Calculated properties

Compound	System	Theory	Remark	Result
bare Ru(0001) slab	reaction HfI4 → HfI3* + I* at a full inhibitor layer of acetic acid (bound by AcOH → C2H3O2* + ½ H2; 7.6 per nm²), slab cell with a surface area of 1.57 nm²	rev-vdW-DF2//r²SCAN+rVV10	not checked against measurements; the inhibitors move aside, over an unknown barrier	ΔE, separated reactants → adsorbed products -0.86 eV
the reaction MoO(PhEt)* → MoO* + PhEt* on Mo(110)	PhEt: ethylbenzene	rev-vdW-DF2	this method puts whole depositions too far uphill	reaction energy relative to isolated adsorbed species, without coadsorbate interactions 0.33 eV
non-crystalline SiO2 with 4.1 surface OH groups per square nanometer	reaction [C5H8O2]H* + RuO4 → [C5H8O2]ORuO2(OH)* at a full inhibitor layer of pivalic acid (bound by tBuCOOH + OH* → C5H9O2* + H2O; 2.8 per nm²), less one molecule per cell,, slab cell with a surface area of 1.45 nm²	HSE06-D3(BJ)//r²SCAN+rVV10	not checked against measurements; one patch of a glass that a learned potential made; the slab has a lower form	ΔE, separated reactants → adsorbed products -2.09 eV
CH3N* dissociation to CH2N* + H* at the (111) surface of rhodium	-	RPBE//rev-vdW-DF2	not checked against measurements	reaction energy relative to isolated adsorbed species, without coadsorbate interactions 0.35 eV
decomposition of chemisorbed or physisorbed CH3CH2CH2CH to surface-bound CH3CH2CH2C and H on Al/Rh-terminated RhAl(110)	-	rev-vdW-DF2	not checked against measurements	reaction energy relative to isolated adsorbed species, without coadsorbate interactions -0.15 eV
hydroxylated hexagonal La2O3(0001), with 10.0 OH per nm²	reaction O-H* + O-Hf(C5H5)(NMe2)2* → (O)2Hf(C5H5)(NMe2)* + HNMe2 (later ligand exchange; following O-H* + HfCp(NMe2)3 → O-Hf(C5H5)(NMe2)2* + HNMe2; the grafted Hf is bonded to one O and one OH of the surface), 1.20 nm² cell	rev-vdW-DF2//r²SCAN+rVV10	not checked against measurements	reaction energy ΔEr to the isolated products 0.33 eV; best-site reaction energy, products separated 0.25 eV; reaction energy ΔE before by-product desorption, products adsorbed -0.19 eV; energy of desorption of the gaseous product 0.52 eV
reaction TiHCpCl2* + H* → TiCpCl2* + H2* on Al-terminated Al3Ti(110)	-	optB88-vdW//rev-vdW-DF2	this method puts whole depositions too far uphill	reaction energy relative to isolated adsorbed species, without coadsorbate interactions 0.32 eV
scission of surface-bound CHC into surface-bound CH and a carbon adatom on the Co/Si termination of CoSi2(110)	-	rev-vdW-DF2	not checked against measurements	reaction energy relative to isolated adsorbed species, without coadsorbate interactions 0.16 eV
elementary step *EtCp → *cyclo[C(CHCH3)CHCHCHCH] + *H over Co(0001)	-	rev-vdW-DF2	not checked against measurements	reaction energy relative to isolated adsorbed species, without coadsorbate interactions -0.19 eV
non-crystalline Al2O3 with 7.2 surface OH groups per square nanometer	reaction [C6H6N]* + AlMe2(OiPr) → Me* + [C6H6N]AlMe(OiPr) (AlMe2(OiPr) = isopropoxodimethylaluminium) at a full inhibitor layer of aniline (bound by aniline + OH* → C6H6N* + H2O; 4.5 per nm²), slab cell with a surface area of 1.11 nm²	ωB97M-V//r²SCAN+rVV10	not checked against measurements; one patch of a glass that a learned potential made; the slab has a lower form	ΔE, separated reactants → adsorbed products -0.21 eV; energy of the separated products relative to the separated reactants 0.69 eV
Ge(001)-(2×1) with no spectator adsorbates around the reaction site	reaction SiH2Cl* → SiH2* + Cl* (decomposition of an adsorbed fragment; the group's Cl moves to a surface Ge atom that is three or more bonds from its site, and its Si atom bonds to a surface Ge atom that is two bonds from its site) at the two atoms of one dimer (Ge-SiH2Cl and Sn-Cl), lateral cell area of 2.56 nm²	rev-vdW-DF2//r²SCAN+rVV10	not checked against measurements; a state with two lone dangling bonds may have a lower, spin-polarized form; other bonds change too	reaction energy 0.75 eV
otherwise H-passivated Si(001)-2×1 surface with rebonded SB steps	reaction GeCl2(g) → GeCl2* (addition to dangling bonds; the Ge atom bridges the two sites) at two neighbouring rebonded atoms at a step's foot (bare Si and bare Si), lateral cell area of 4.73 nm²	HSE06-D3(BJ)//r²SCAN+rVV10	not checked against measurements; other bonds change too	energy of reaction, from isolated reactants to product -2.29 eV
bond scission step CF3C(O)CHC(CF3)O* → CF3C(O)CC(CF3)O* + H* on Ir(111)	hfac: hexafluoroacetylacetonate	RPBE//rev-vdW-DF2	not checked against measurements	reaction energy relative to isolated adsorbed species, without coadsorbate interactions -0.44 eV
surface reaction Mo(NH2)Cl(ads) → Mo(NH2)(ads) + Cl(ads) on the Mo/N-terminated (001) plane of β-Mo2N	-	r²SCAN+rVV10//rev-vdW-DF2	this method puts whole depositions too far uphill; the program warned about an electronic state	reaction energy relative to isolated adsorbed species, without coadsorbate interactions 0.63 eV
clean In2O3(111) surface of the bixbyite phase	ligand transfer O* + SiF4 → O-SiF3* + F*, which hands F to a top In atom (originally bonded to 5 O), A = 1.78 nm² per surface cell	RPBE//r²SCAN+rVV10	not checked against measurements; the ligand ends on another atom	reaction energy referenced to the separated reactants -0.70 eV
(10-14) facet of CoCl2	ligand transfer Cl* + Zn(C2H5)2 → C2H5* + ZnCl(C2H5), which hands C2H5 to a top Co atom (originally bonded to 5 Cl), A = 1.49 nm² per surface cell	HSE06-D3(BJ)//r²SCAN+rVV10	not checked against measurements; its electronic state is in doubt	net reaction energy including product desorption, relative to the separated reactants 1.83 eV; E(adsorbed products) − E(separated reactants) 0.42 eV; ΔE_des of the gaseous product 1.42 eV
the reaction Ta(CH3C(CH2)(CH3)N)* → Ta* + CH3C(CH2)(CH3)N* on N-terminated ε-TaN(10-11)	-	optB88-vdW//rev-vdW-DF2	this method puts whole depositions too far uphill	reaction energy relative to isolated adsorbed species, without coadsorbate interactions 0.70 eV
amorphous Si3N4 surface with 4.3 NH2 nm⁻² and 4.3 NH nm⁻²	reaction [C5H7O2]* + HfI4 → I* + [C5H7O2]HfI3 at a full inhibitor layer of acetylacetone (enol) (bound by Hacac + NH2* → C5H7O2* + NH3; 3.4 per nm²), slab cell with a surface area of 1.16 nm²	HSE06-D3(BJ)//r²SCAN+rVV10	not checked against measurements; its edge-sharing tetrahedra may be unusually reactive; one patch of a glass that a learned potential made; the slab has a lower form	ΔE, separated reactants → adsorbed products -1.02 eV; energy of the separated products relative to the separated reactants -0.53 eV
the reaction cyclo[CH(SiCl)CHCHCHCH]* → (Cp)* + SiCl* on Ni-terminated δ-Ni2Si(100) (axes b < a < c)	-	RPBE//rev-vdW-DF2	not checked against measurements	reaction energy relative to isolated adsorbed species, without coadsorbate interactions -0.05 eV
the reaction Ir(CH2CHCH2)(CO)3* → Ir(CH2CHCH2)(CO)2* + CO* on Si-terminated IrSi(011) (axes b < a < c)	-	rev-vdW-DF2	this method puts whole depositions too far uphill	reaction energy relative to isolated adsorbed species, without coadsorbate interactions -0.65 eV
CH3C(O)NCH* dissociation to CH3C(O)NC* + H* at the (111) surface of copper	-	RPBE//rev-vdW-DF2	not checked against measurements	reaction energy relative to isolated adsorbed species, without coadsorbate interactions -0.13 eV
reaction Ru(cyclo[C(CHCH3)CHCHCHCH])(EtCp)* → Ru(EtCp)* + cyclo[C(CHCH3)CHCHCHCH]* on Al-terminated RuAl(100)	-	r²SCAN+rVV10//rev-vdW-DF2	this method puts whole depositions too far uphill; a bond is so stretched that an adsorbate may be little more than its pieces	reaction energy relative to isolated adsorbed species, without coadsorbate interactions -1.10 eV
organosilicate glass (SiCOH) with CH2 as a quarter of its bridges (modelled as Si32C16O48H32)	reaction Si-C + HCl → Si-Cl + H-C of one molecule with one Si-C bond, lowest found in a search over such bonds	r²SCAN on r²SCAN+rVV10 geometries	the same calculation in r2SCAN+rVV10 missed its lab check on reaction energies; the glass is a bond-switching model	reaction energy relative to the gas-phase molecule and the pristine glass (negative = exothermic) -0.85 eV
CH3NH* dissociation to CH3* + NH* on Si-terminated TiSi2 (C54) (111)	-	optB88-vdW//rev-vdW-DF2	not checked against measurements	reaction energy relative to isolated adsorbed species, without coadsorbate interactions -0.29 eV
GaN (10-10) surface, otherwise clean	reaction CH3* + H* → CH2* + H2(g) (elimination from an adsorbed fragment; the group's H leaves with the other site's H) at two bonded surface atoms (Ga-CH3 and N-H), lateral cell area of 1.32 nm²	RPBE//r²SCAN+rVV10	not checked against measurements	best-site reaction energy, products separated 2.43 eV
non-crystalline InGaZnO4 with 6.9 surface OH groups per square nanometer	reaction C3H9OSi* + H* → C3H10OSi at a full inhibitor layer of (dimethylamino)trimethylsilane (bound by SiMe3(NMe2) + H* → SiC3H9* + C2H7N; 3.4 per nm²), slab cell with a surface area of 1.16 nm²	optB88-vdW//r²SCAN+rVV10	r2SCAN+rVV10 missed its lab check on layers' densities and losses; one patch of a glass that a learned potential made; the slab has a lower form	heat of reaction at the DFT energy level (ΔE), to adsorbed products 1.14 eV; ΔE_rxn (separated products) 2.71 eV; energy required to desorb the gaseous product 1.58 eV
TaCl* + H* → Ta* + HCl* on an Al-terminated Al3Ta(110) slab	-	optB88-vdW//rev-vdW-DF2	this method puts whole depositions too far uphill	reaction energy relative to isolated adsorbed species, without coadsorbate interactions 2.11 eV
reaction Rh(C2H4)* → Rh* + C2H4* on Si-terminated MnP-type RhSi(011) (axes b < a < c)	-	RPBE//rev-vdW-DF2	this method puts whole depositions too far uphill	reaction energy relative to isolated adsorbed species, without coadsorbate interactions 0.50 eV
non-crystalline HfO2 with 6.7 surface OH groups per square nanometer	reaction O-H* + HfCp2Cl2 → O-Hf(C5H5)2Cl* + HCl (HfCp2Cl2 = dichlorobis(cyclopentadienyl)hafnium) at a full inhibitor layer of bis(dimethylamino)dimethylsilane (bound by SiMe2(NMe2)2 + H* → SiC4H12N* + C2H7N; 1.7 per nm²), less one molecule per cell,, slab cell with a surface area of 1.19 nm²	HSE06-D3(BJ)//r²SCAN+rVV10	not checked against measurements; one patch of a glass that a learned potential made	energy of the separated products relative to the separated reactants -0.25 eV
the reaction Si2Cl6* → SiCl2SiCl3* + Cl* on Si-terminated NbSi2(10-12)	-	r²SCAN+rVV10//rev-vdW-DF2	not checked against measurements	reaction energy relative to isolated adsorbed species, without coadsorbate interactions -1.31 eV
a-SiOₓ (x = 1.75, Si40O70 model)	reaction Si-O + H2O → Si-OH + H-O of one molecule with one Si-O bond, one typical bond, r = 1.63 Å, θ(Si–O–Si) = 139°, nearest neighbors of attacked Si: 4 O, of leaving O: 2 Si	r²SCAN on r²SCAN+rVV10 geometries	the same calculation in r2SCAN+rVV10 missed its lab check on reaction energies; the glass is a bond-switching model; other bonds change too	reaction energy relative to the gas-phase molecule and the pristine glass (negative = exothermic) 0.87 eV
CCCH2CH(O)O* dissociation to CCCHCH(O)O* + H* at the (110) surface of tungsten	-	rev-vdW-DF2	not checked against measurements	reaction energy relative to isolated adsorbed species, without coadsorbate interactions 0.14 eV